the gas-phase reaction [In(SH)3]2 → 2 In(SH)3; CCSD(T)//PBE0-D3(BJ) (remark: not checked against measurements); dissociation enthalpy at 298 K 114.4 kJ/mol
gas-phase reaction [Sr(NMe2)2]2 → 2 Sr(NMe2)2; r²SCAN-D4//PBE0-D3(BJ) (remark: not checked against measurements); dissociation enthalpy at 298 K 248.9 kJ/mol
gas-phase reaction Al2I6 → 2 AlI3; optB88-vdW//PBE0-D3(BJ) (remark: not checked against measurements); dissociation enthalpy at 298 K 93.7 kJ/mol
gas-phase reaction [B(SiMe3)3]2 → 2 B(SiMe3)3; r²SCAN-D4//PBE0-D3(BJ) (remark: not checked against measurements; a species has a lower, rearranged form; the dimer is a loose pair); dissociation enthalpy at 298 K 53.3 kJ/mol
gas-phase reaction [InMe2(OtBu)]2 → 2 InMe2(OtBu); ωB97M(2)//PBE0-D3(BJ) (remark: not checked against measurements); dissociation enthalpy at 298 K 222.2 kJ/mol
gas-phase reaction [Bi(OSiMe3)3]2 → 2 Bi(OSiMe3)3; PBE0-D3(BJ) (remark: not checked against measurements); dissociation enthalpy at 298 K 99.1 kJ/mol; reaction entropy at 298 K and 1 bar 237 J/(mol K)
gas-phase reaction Al3H3(CH3)6 → 3 AlH(CH3)2; PBE0-D3(BJ) (remark: not checked against measurements); dissociation enthalpy at 298 K 257.4 kJ/mol; reaction entropy at 298 K and 1 bar 361 J/(mol K)
the gas-phase reaction [BH2(OEt)]2 → 2 BH2(OEt); ωB97M-V//PBE0-D3(BJ) (remark: not checked against measurements); dissociation enthalpy at 298 K 49.7 kJ/mol; Gibbs energy of reaction at 298 K and 1 bar -11 kJ/mol; Gibbs energy of reaction at 500 K and 1 bar -53 kJ/mol; Gibbs energy of reaction at 700 K and 1 bar -95 kJ/mol
gas-phase reaction [Pb(NH2)2]2 → 2 Pb(NH2)2; r²SCAN-D4//PBE0-D3(BJ) (remark: not checked against measurements); dissociation enthalpy at 298 K 152.4 kJ/mol
gas-phase reaction [InEt]2 → 2 InEt; CCSD(T)//PBE0-D3(BJ); dissociation enthalpy at 298 K 37.4 kJ/mol
gas-phase reaction [ZnHF]2 → 2 ZnHF; ωB97M-V//PBE0-D3(BJ) (remark: not checked against measurements); dissociation enthalpy at 298 K 124.3 kJ/mol; Gibbs energy of reaction at 298 K and 1 bar 84 kJ/mol; Gibbs energy of reaction at 500 K and 1 bar 57 kJ/mol; Gibbs energy of reaction at 700 K and 1 bar 30 kJ/mol
gas-phase reaction Cu2I2 → 2 CuI; ωB97M(2)//PBE0-D3(BJ) (remark: not checked against measurements); dissociation enthalpy at 298 K 247.5 kJ/mol
the gas-phase reaction [InFCl2]2 → 2 InFCl2; PBE0-D3(BJ); dissociation enthalpy at 298 K 184.3 kJ/mol; reaction entropy at 298 K and 1 bar 192 J/(mol K)
the gas-phase reaction [Li(OtBu)]2 → 2 Li(OtBu); r²SCAN-D4//PBE0-D3(BJ) (remark: not checked against measurements); dissociation enthalpy at 298 K 236.5 kJ/mol
the gas-phase reaction W2O4Cl4 → 2 WO2Cl2; r²SCAN-D4//PBE0-D3(BJ) (remark: not checked against measurements); dissociation enthalpy at 298 K 69.0 kJ/mol
the gas-phase reaction [Cu(NH2)]2 → 2 Cu(NH2); ωB97M(2)//PBE0-D3(BJ) (remark: not checked against measurements); dissociation enthalpy at 298 K 261.6 kJ/mol